Simulation summary

When the V_O–V_O complex in quartz (SiO2) (space group P3221) (total magnetization (μB): 0 for q = +2, 1 for q = +1) is calculated with r²SCAN (remark: one charge is never the lowest (negative U); an unsure charge correction; such energies were too low in their lab check), the vertical luminescence energy for conduction-band electron capture, initial defect charge +2 is 2.19 eV, the vertical defect-to-conduction-band transition energy, initial charge +1 is 5.53 eV, the Eem^vert (h⁺ capture, initial q = +1) is 1.08 eV and the Franck-Condon photoionization energy for hole release from charge +2 is 4.41 eV.
We ran r²SCAN on a Ga atom (bonded to 4 O; 3.92 Å from the defect) at interstitial H (charge -1; as H on metal; nearest metals In at 1.7 Å, In at 2.3 Å, Ga at 3.0 Å, In at 3.1 Å and Ga at 3.1 Å) in amorphous In-Ga oxide (In:Ga = 1:2) (remark: not checked against measurements; a learned potential made the glass; usually not the lowest form at this charge; without the cell's charged background, about 0.2 eV higher per unit of positive charge; with the core hole its sign may differ) and found that its Ga 1s XPS binding energy shift (initial-state approximation) referenced to the mean of all Ga sites in the defect-free film is -0.11 eV and its Ga 1s binding energy shift in the initial-state approximation, relative to the same atom without the defect is -0.06 eV.